At the r2SCAN+rVV10 level, anatase TiO2 with 2 Y for Ti and 1 O vacancy in 12 formula units (lowest arrangement found, stress-free, space group P1) (remark: not checked against measurements) shows a smallest unit-cell parameter of 3.792 Å, a second-longest lattice constant of 3.860 Å, a largest lattice constant of 10.033 Å, a cell volume divided by the number of formula units of 36.72 Å3 and a maximum ionic displacement relative to the ideal sites of 0.70 Å.